Calculated properties

## LaPt2In3 (space group P6/mmm)
DFT (r2SCAN) results
reflection dip wavelength λ_dip: 480 nm
dip reflectivity R_dip: 39 %

## CaLaRh (space group #156)
r2SCAN+rVV10 results
reflection dip wavelength λ_dip: 390 nm
dip reflectivity R_dip: 42 %